formula & space group & case & functional & remark & result \\
\hline
reaction RhCp(CO)2* → Rh(CO)2* + (Cp)* on Rh(100) & - & - & RPBE//rev-vdW-DF2 & an adsorbate's ring lies on the surface, and has nearly left its metal & Ea from the adsorbed reactant 0.03 eV \\
Zn atom at a Σ9 [1-10] asymmetric tilt boundary with (111)/(-1-15) boundary planes in fcc Cu & - & 1 solute atom per 1.00 nm² & DFT (r2SCAN) & this method missed its lab check & segregation energy at the preferred site with respect to the substitutional position in bulk Cu (negative = exothermic) -0.12 eV \\
SiC & #186 & lattice C atom given an initial recoil energy, 4H, [0.45 0.55 -1 0.12] PKA from one of the symmetry-inequivalent sites, CN = 4 (Si), 192-atom box, 0 K, 26° off a NN direction, impact parameter b = 0.8 Å for C at 3.0 Å downrange & r²SCAN molecular dynamics & - & greatest distance of the primary recoil atom from its original site for an initial kinetic energy of 42.8 eV 3.62 Å; greatest distance of the primary recoil atom from its original site for an initial kinetic energy of 46.9 eV 3.33 Å; greatest distance of the primary recoil atom from its original site for an initial kinetic energy of 51.4 eV 3.34 Å \\
TiSi2 & #70 & freestanding nanowire (growth direction [100], diameter 2.03 nm), axes chosen so that a < b < c, 111-atom Ti37Si74 repeat unit & RPBE on rescaled r²SCAN geometries & - & DOS at EF 0.525 states/(eV atom) \\
diffusion of the Si self-interstitial along the coincidence interface of B20 CoSi(001) with N-terminated TiN(111) & - & matched at 6:15 surface cells, rotated by 0°, TiN strained by 1.5% and -2.4% & DFT (r2SCAN) & this method missed its lab check; an idealized interface; the defect's lowest form includes an antisite, and might come apart; the host has moments that may be an artifact; not relaxed in its magnetic state; r2SCAN probably overstates its magnetism; the interface was relaxed in a higher electronic state & ΔEm ([100]) 1.54 eV \\
ferroelectric LiNbO3 & R3c & Pb on Nb's site, in the growth that favours it most, with chemical potentials relative to the elements of -1.56 eV for Pb and -7.72 eV for Nb & r²SCAN with HSE06 band edges & not checked against measurements & defect formation energy ΔHD,q (q = +1, EF = EV) 1.74 eV; defect formation energy ΔHD,q (q = -1, EF = EV) 4.26 eV; defect formation energy ΔHD,q (q = -2, EF = EV) 8.04 eV; defect formation energy ΔHD,q (q = -3, EF = EV) 11.40 eV; formation energy for EF in the middle of the band gap 1.75 eV \\
NbN & #187 & F bound to the Nb vacancy, F with 2 Nb and 4 N neighbors, incl. Nb vacancy formation, μ_F from HF with H2 as product, μ_Nb from pure Nb & PBEsol on rescaled r²SCAN geometries & not checked against measurements & E_sol (no ZPE) 4.44 eV; heat of solution with the ZPE correction calculated in r2SCAN 4.41 eV \\
gas-phase ion-pair formation e⁻ + Mo(CO)(NH3) → Mo(NH3)⁻ (as loosely held pieces) + CO⁺ + e⁻ & - & - & ωB97M-V//ωB97X-D3(BJ) & not checked against measurements & reaction threshold energy from thermochemistry at 0 K 14.79 eV \\
F-terminated amorphous HfO2 (6.7 F nm⁻²) & - & O atom (bonded to Mo, and to Hf of the surface; one of 2 alike) of intact adsorbed MoO2Cl2, adsorbed at a surface density of 0.84 × 10¹⁴ per cm² & PBEsol ΔSCF on r²SCAN+rVV10 geometries & its lab check passed, but had no case like this; one small patch, and a learned potential made the glass; the surface is metastable, as it has a lower form; at best metastable, as a reacted form is lower; less sure, as electrons probably drifted into a level that the hole pulls down & O 1s core-level binding energy (CLBE, from the surface's pre-adsorption vacuum level, aligned to one measured peak) 538.12 eV; O 1s relative binding energy (substrate line set to zero) 2.35 eV \\
Si_W–V_Se complex in free-standing monolayer 2H-WSe2 & - & - & r²SCAN+rVV10 & not checked against measurements & association energy for neutral pair from neutral constituents (positive = bound) 1.45 eV \\
gaseous acetylene (C2H2) & - & C atom (bonded to H and C; one of 2 alike), one molecule in free space & CCSD(T) with a fixed core hole on r²SCAN+rVV10 geometries & - & ΔBE(C 1s) vs. gas-phase CH4 (reference C bonded to 4 H) 0.47 eV \\
SiH2Cl adsorbed on Si-terminated Mo3Si(110) precovered with 17.7 F per nm² & - & 1.35 nm² cell & r²SCAN+rVV10//rev-vdW-DF2 & the same calculation in rev-vdW-DF2 missed its lab check on clean surfaces; the surface itself rearranges & formation energy relative to SiH4(g), HCl(g) and H2(g) 0.68 eV; E_ads − E_ads(clean surface), positive if weaker 2.70 eV \\
wurtzite GaN with 8.33% Sr and 8.33% Hf on the cation sublattice & - & no applied stress, one quasirandom Ga40Sr4Hf4N48 supercell, lowest-energy route found for polarity inversion of 48 f.u., path unconstrained & HSE06 on r²SCAN+rVV10 geometries & not checked against measurements & polarization switching barrier 83.2 meV per formula unit \\
amorphous ternary oxide containing indium and zinc in a mole ratio of 1 to 2 & - & In atom (bonded to 4 O and 1 H; to 6 O without the defect; 1.77 Å from the defect) at an O vacancy holding one H (charge -1; as H on metal; the missing O was bonded to 3 In and 2 Zn; nearest metals In at 1.8 Å, Zn at 2.1 Å, In at 2.3 Å, In at 2.8 Å and Zn at 2.9 Å) & HSE06 on r²SCAN geometries & such values missed their lab check, which had only other elements; a learned potential made the glass; it may ionize in a larger cell; metals trap two of the electrons, and in HSE06 such forms are almost never as stable as charge +1 & ¹¹⁵In nuclear quadrupole coupling constant (C_Q) -415 MHz \\
interstitial O in amorphous In-Ga-Zn oxide (In:Ga:Zn = 1:3:6) & - & at a site where it rests at charge 0 as a peroxide ion, with O bonded to Zn at 1.92 Å, Zn at 1.95 Å, Zn at 2.24 Å, and O bonded to Zn at 1.98 Å, Zn at 2.10 Å & HISS & a learned potential made the glass; not checked against measurements, and a related check on crystals missed; a single hole may be bound too weakly; one site in one model; includes a lasting rearrangement of the glass & (1-/0) defect level below the bottom of the conduction band 1.80 eV; (1-/0) defect level above the top of the valence band 1.97 eV \\
amorphous Al2SiO5 network & - & reaction Al-O + H2 → Al-H + H-O of one molecule with one Al-O bond, one scissile bond of 1.92 Å selected for a low-lying transition state, with 5 O around the target Al and 3 Al around the leaving O, whose other bonds are at 124° and 127° to it & transition-state theory on r²SCAN+rVV10 & not checked against measurements; a learned potential made the glass; may be several orders of magnitude too high; the search is unsure in glasses with a metal; no tunnelling or back reaction & base-10 logarithm of the unimolecular rate constant in s⁻¹ for reaction of the pre-reactive complex at 25 °C -2.7; log10 of the number of reactions per bond per second at 25 °C when equilibrated with the gas at 1 bar -5.9 \\